Computed values

Within HSE06 ΔSCF on r2SCAN+rVV10 geometries, a surface O atom (bonded to 3 Al; 1.3 Å below the adsorbate-free surface's top heavy atom) beside intact adsorbed PH3 on bare amorphous Al2O3 (coverage 0.90 per nm²) (remark: its lab check passed, but had no case like this; one small patch, and a learned potential made the glass) is found to have an O 1s core-level binding energy (CLBE, from the surface's pre-adsorption vacuum level, aligned to one measured peak) of 537.34 eV and a ΔEB(O 1s) relative to the substrate line of 0.51 eV.